Computed values

Calculations on YNb3O6 [P63/mcm] with r2SCAN meta-GGA yield a bulk modulus of 172 GPa.
Calculations on Mg<sub>2</sub>GeO<sub>4</sub> [Fd-3m] with r2SCAN, from the elastic constants yield a longitudinal sound speed of a polycrystal of 8.58 km/s, a shear sound speed of a polycrystal of 4.99 km/s and a Debye temperature from the elastic constants of 762 K. When it is measured, the longitudinal speed of sound is 8.54 km/s (spinel, polycrystal) and the transverse speed of sound is 4.9 km/s (spinel, polycrystal).
With r2SCAN meta-GGA, we obtain for LiSb<sub>3</sub>O<sub>8</sub>(111) surface [P2<sub>1</sub>/c] an ionization energy of 7.6 eV.
With r2SCAN meta-GGA, we obtain for MnPtBe [I4mm] a calculated band gap of 0.0 eV.
With GGA-PBEsol, we obtain for RhSm<sub>2</sub>Ca<sub>5</sub>(0001) surface [R-3m] a surface energy of 0.5 J/m².
Calculations on RuAgO<sub>4</sub> [I4<sub>1</sub>/a] with r2SCAN meta-GGA yield a shear modulus of 19 GPa and a Young's modulus of 52 GPa.
With Ziman's formula (on r2SCAN's electron-phonon coupling, with PBEsol's spin-orbit correction), we obtain for Hf6O [R-3] a rise of the phonon-limited resistivity with temperature at 300 K of 0.351 % per K.
Calculations on La(CO3)(NO3) [P-6m2] with r2SCAN+rVV10 yield a formation energy of -1.8 eV per atom.
Calculations on Mn<sub>2</sub>BaTe<sub>5</sub> [P4/nmm] with r2SCAN+rVV10 yield a magnetic moment of 0.0 μB per atom.
With rev-vdW-DF2, we obtain for CaMgP2Se6 [R3] a calculated band gap of 2.0 eV.
Calculations on Lu3Pd7Au2 [P4/mmm] (spin-orbit: if heavy) with the Boltzmann equation for a metal (on r2SCAN's electron-phonon coupling, with PBEsol's spin-orbit correction) yield a phonon-limited resistivity at 300 K of 4.99 μΩ cm, a phonon-limited resistivity at 300 K along the best direction in r2SCAN, with any correction for spin-orbit coupling of 4.97 μΩ cm, a ratio of the highest to the lowest resistivity by direction in r2SCAN, with any correction for spin-orbit coupling of 1.01, a mean free path of electrons at 300 K in r2SCAN, with any correction for spin-orbit coupling of 64.1 nm, a Drude lifetime of the electrons at 300 K in r2SCAN, with any correction for spin-orbit coupling of 69.8 fs and a resistivity at 300 K of a square wire 8 nm wide in r2SCAN, with any correction for spin-orbit coupling of 19.2 μΩ cm.
With strained cells' stresses (r2SCAN+rVV10), we obtain for ordered Mg<sub>0.5</sub>Hg<sub>0.125</sub>Cd<sub>0.25</sub>Zn<sub>0.125</sub>Sb<sub>2</sub> [P1] a longitudinal modulus, as AMSET was given it of 56 GPa.